First-principles data

nitrogen trifluoride (NF<sub>3</sub>) in R3m
functional: HSE06 hybrid DFT
computed min. direct gap: 9.08 eV

ZnHf<sub>2</sub>N<sub>2</sub>S<sub>2</sub> in R-3m
functional: HSE06 hybrid DFT
computed min. direct gap: 3.51 eV

K2BC3F in Pmm2
functional: HSE06 hybrid DFT
computed min. direct gap: 1.20 eV
mass density: 2.45 g/cm3
formation energy with respect to competing phases: 56 meV/atom

magnesium cobaltite (MgCo<sub>2</sub>O<sub>4</sub>) in P4<sub>1</sub>22
functional: HSE06 hybrid DFT
computed min. direct gap: 2.68 eV

MgSi<sub>4</sub>C<sub>4</sub> in R-3m
functional: HSEsol
computed min. direct gap: 4.19 eV
mass density: 3.19 g/cm3
formation energy with respect to competing phases: 58 meV/atom

tetragonal zircon BVO
functional: r2SCANh
computed min. direct gap: 3.60 eV
computed band gap in the presence of spin-orbit coupling: 3.37 eV
mass density: 6.31 g/cm3
formation energy with respect to competing phases: -61 meV/atom
experiment: density = 6.25 g/cm³ (dreyerite, X-ray)

bismuth triborate (BiB<sub>3</sub>O<sub>6</sub>) in Pca2<sub>1</sub>, nonmagnetic calculation
functional: r2SCAN meta-GGA
computed min. direct gap: 4.48 eV

hafnium dibromide (HfBr<sub>2</sub>) in P6<sub>3</sub>/mmc
functional: HSE06+D3
computed min. direct gap: 1.99 eV
mass density: 8.18 g/cm3
formation energy with respect to competing phases: 9 meV/atom

Te<sub>3</sub>Se in P3<sub>1</sub>21
functional: HSE06 hybrid DFT
computed min. direct gap: 0.88 eV

CrKr<sub>2</sub>F<sub>10</sub> in R-3m
functional: HSE06 hybrid DFT
computed min. direct gap: 2.54 eV
computed band gap in the presence of spin-orbit coupling: 2.47 eV

AlSnNbO<sub>6</sub> in P4<sub>2</sub>nm
functional: r2SCAN meta-GGA
computed min. direct gap: 2.21 eV

Sr<sub>3</sub>PbO<sub>4</sub> in Fmm2
functional: HSE06 hybrid DFT
computed min. direct gap: 3.43 eV
computed band gap in the presence of spin-orbit coupling: 2.70 eV